First-principles data

the H-decorated V_O near the interface between the (001) face of monoclinic HfO2 and amorphous SiO2 (within non-crystalline SiO2, 0.6 Å from interface no. 1) was studied in HSE06 (remark: one site in one model; the passivant doesn't stay bonded at the defect; this method missed its lab check), where its isotropic Hf-177 hyperfine coupling of the atom with the most spin (charge state +2) equals 145.9 MHz.